## LaAu2Zn2 (I4/mmm, #139), substitutional indium impurity at the zinc site (In_Zn), 1 in 10
MACE-MPA-0 (machine-learned potential) results
substitution energy: -0.04 eV

## RuCoNi2Al4 (P4/mmm, #123), neutral antisite nickel on the cobalt sublattice (Ni_Co), 32-atom cell
PBEsol results
density of states within about 0.4 eV of the Fermi level: 0.425 states/eV per atom
spin polarisation near the Fermi level: -0.52 %
net spin moment of the cell: 0.267 μB
largest spin moment on one atom: 0.097 μB